First-principles data

| crystal | space group | case | method | remark | result |
|---|---|---|---|---|---|
| monoclinic HfO2 | P21/c | C on O's site, on the O site with 4 Hf neighbours at a mean 2.20 Å, net spin 0 μB at charge 0 and 1 μB at charge -1 | DD-r2SCAN | one charge is never the lowest (negative U); a lower electronic state was found; one vibration describes it poorly; from an extrapolated curve; such barriers missed their lab check, and real ones can be far lower | classical thermal barrier for electron capture from the 1D configuration-coordinate model, starting charge state 0 0.00 eV; Marcus barrier for electron capture in charge state 0 0.03 eV |
| α-quartz SiO2 | P3221 | interstitial H, net spin 1 μB at charge 0 and 0 μB at charge -1 | HISS | one charge is never the lowest (negative U); one vibration describes it poorly; such barriers missed their lab check, and real ones can be far lower | classical thermal barrier for electron capture from the 1D configuration-coordinate model, starting charge state 0 0.16 eV; Marcus barrier for electron capture in charge state 0 0.04 eV; Marcus hole-capture barrier, q = -1 0.63 eV |